First-principles data

CaPrAlO4 [I4mm] by HSE06 (remark: 4f levels left out) -> calculated band gap 4.54 eV
AgZrIO6 [P312, No. 149] by HSE06+D3 -> calculated smallest valence-to-conduction band separation at the same k-point 2.96 eV, ρ_calc 5.64 g cm⁻³
CuGaCr4O8 [F-43m, No. 216] by r2SCAN+U -> maximum on-site magnetic moment 2.43 μB, saturation magnetisation μ_0M_s 0.00 T, energy by which FM order is favored over the best competing order -25 meV per magnetic atom
RbFe2V2O8 [P-1, No. 2] by r2SCAN+U -> calculated band gap 1.02 eV
magnesium hexafluorostannate [R-3, No. 148] by r2SCAN+rVV10 -> ΔEf -3.21 eV atom⁻¹
Cs2MgSn4 [F-43m, No. 216] by r²SCAN -> ρ_calc 4.35 g cm⁻³, energy relative to competing phases 68 meV/atom, cohesion energy 2.53 eV atom⁻¹
LiAl3P2S2 [F-43m, No. 216] by r²SCAN -> net magnetization 0.00 Bohr magnetons per atom
ordered Cs0.5K1.5O [P-3m1, No. 164] by HSE06 -> ΔEf -0.93 eV atom⁻¹
CrRu2Ir5 [Cmmm, No. 65] by PBE -> bulk elastic modulus 315 GPa
MnRuOCl4 [C2/m, No. 12] by r2SCAN+U -> net magnetization 0.00 Bohr magnetons per atom
K2Cu2ClF5 [P4/mbm, No. 127] by r2SCAN+rVV10 -> cell volume per atom 14.7 A^3/atom
MnPd2F6 [P42/mnm, No. 136] by r²SCAN -> ΔEf -1.92 eV atom⁻¹
In2O(PO4) [P-1] by HSE06 -> calculated band gap 3.35 eV
ordered Hf0.5Ti0.5O2 [P-4m2, No. 115] by HSE06 -> cell volume per atom 10.4 A^3/atom
Li5CN3 [R32] by r²SCAN -> calculated smallest valence-to-conduction band separation at the same k-point 1.76 eV
rhombohedral PZO [R3c, No. 161] by r2SCAN+rVV10 -> ρ_calc 8.04 g cm⁻³, energy relative to competing phases 27 meV/atom, cohesion energy 6.29 eV atom⁻¹; vs experiment: PbZrO3 (Pbam): density = 8.3 g/cm³
Rb2PdBrF3 [Amm2, No. 38] by HSE06 -> calculated smallest valence-to-conduction band separation at the same k-point 2.98 eV
PdReCl6 [P-31c] by r2SCAN+rVV10 -> ρ_calc 4.40 g cm⁻³, energy relative to competing phases -3 meV/atom, cohesion energy 3.37 eV atom⁻¹
MgZn2-type SmRu2 by PBE -> ΔEf -0.20 eV atom⁻¹
HgBrCl [P21/c, No. 14] by r2SCAN+rVV10 -> ΔEf -0.69 eV atom⁻¹
Zn2GaHf2N5 [R3m, No. 160] by r2SCAN+rVV10 -> ΔEf -1.12 eV atom⁻¹
NaClF2 [C2/m, No. 12] by HSE06 -> calculated smallest valence-to-conduction band separation at the same k-point 4.54 eV
MoSeCl3 [C2/c, No. 15] by r2SCAN+rVV10 -> maximum on-site magnetic moment 0.91 μB, saturation magnetisation μ_0M_s 0.00 T, energy by which FM order is favored over the best competing order -32 meV per magnetic atom
RbCaSb [P4/nmm] by the RPA on the volume (on PBEsol's orbitals) -> RPA equilibrium volume 39.92 A^3/atom